## GaN (gallium nitride), magnesium on the gallium site
r2SCAN, against HSE06's band edges results
energy of the defect's acceptor level (E_VBM = 0): 0.17 eV
distance of the deepest charge transition level from the closer band edge: 0.17 eV

## Ga32As31N [P-43m], spin polarization neglected
DFT (r2SCAN) results
mass per unit volume: 5.31 g/cm3
E_coh per atom: 3.32 eV per atom

## Zn16S15Br [I-43m]
DFT (r2SCAN) results
net magnetic moment μ: 0.00 μB/atom

## Ir2MgY2 [Immm]
DFT (r2SCAN) results
formation enthalpy: -0.80 eV per atom

## CuSr2O2Br(10-17) [R-3m]
DFT (r2SCAN) results
γ_surf: 0.57 J/m²

## AlHfAu2(311) [Fm-3m]
r2SCAN+rVV10 results
electron work function: 4.20 eV

## In3Sc [I4/mmm]
r2SCAN+rVV10 results
net magnetic moment μ: 0.00 μB/atom

## AlSrGeH(01-12) [P3m1]
r2SCAN+rVV10 results
remark: may be polar
γ_surf: 1.08 J/m²

## In2RhLi(111) [Fm-3m]
r2SCAN+rVV10 results
γ_surf: 1.11 J/m²

## Ta2Zn3O8 [C2/c]
DFT (r2SCAN) results
net magnetic moment μ: 0.00 μB/atom

## CdIr2Y2(011) [Immm]
DFT (r2SCAN) results
γ_surf: 1.42 J/m²

## CeRhSi2 [Cmcm]
r2SCAN+rVV10 results
net magnetic moment μ: 0.00 μB/atom